Li2BeF4 (dilithium tetrafluoroberyllate) (Fd-3m) by r2SCAN+rVV10, Reuss's bound at 300 K → Reuss bulk modulus at 300 K by r2SCAN 79.8 GPa
Ruddlesden-Popper Ba2ZrO4 (I4/mmm) by r2SCAN, Reuss's bound at 300 K → Reuss bulk modulus at 300 K by r2SCAN 110.8 GPa
cobalt nickel boride CoNiB (P4/mbm) by r2SCAN, Reuss's bound at 300 K → Reuss bulk modulus at 300 K by r2SCAN 256.5 GPa
InAl(BO3)2 (R-3) by r2SCAN, Reuss's bound at 300 K → Reuss bulk modulus at 300 K by r2SCAN 183.8 GPa